Simulation summary

reaction H₂* + F* → HF* + H* on Mo(321) precovered with 10.8 F per nm², supercell area of 1.11 nm²
functional: rev-vdW-DF2
remark: this method missed its lab check on clean surfaces' barriers
activation energy relative to the separately adsorbed reactants: 0.95 eV
reverse activation barrier from the separately adsorbed products: 0.69 eV

reaction CoCl2* + Si* → CoCl* + SiCl* on Co/Si-terminated CoSi(100) precovered with 13.7 Si per nm², supercell area of 1.17 nm²
functional: r²SCAN+rVV10//rev-vdW-DF2
remark: the same calculation in rev-vdW-DF2 missed its lab check on clean surfaces' barriers; it may split as it lands; the surface itself rearranges; the barrier may be too high, as the path starts above the reactants' lowest state; a lower path, on which other bonds change too, may exist; the path may rise further; the barrier may be too low, as DFT didn't follow the whole path; only an estimate, as no saddle converged; the slab's lower magnetic state isn't used
activation energy relative to the separately adsorbed reactants: 1.46 eV

reaction H2* + Cl* → HCl* + H* on Al/Cu-terminated θ-CuAl2(101)
functional: r²SCAN+rVV10//rev-vdW-DF2
remark: the same calculation in rev-vdW-DF2 missed its lab check
activation energy relative to the separately adsorbed reactants: 1.29 eV

the reaction Cu(hfac)2* + H* → Cu(hfac)* + Hhfac* on Al/Cu-terminated η2-CuAl(001) (axes b < c < a), Hhfac: hexafluoroacetylacetone (enol), hfac: hexafluoroacetylacetonate
functional: optB88-vdW//rev-vdW-DF2
remark: the same calculation in rev-vdW-DF2 missed its lab check
activation energy relative to the separately adsorbed reactants: 1.75 eV